{"formula": "AlGaAu", "sg": "F-43m", "case": "under biaxial strain of +4.5% in the (001) plane", "xc": "SevenNet-0 (machine-learned potential)", "V/N [Å³ per atom]": 19.6}
{"formula": "orthorhombic perovskite AlScO3", "case": "+1.5% biaxial strain in (010), no Poisson relaxation", "xc": "PBEsol", "energy difference ΔE with respect to the unstrained lattice [meV per atom]": 6.485, "mean in-plane stress (negative in compression) [GPa]": 7.742}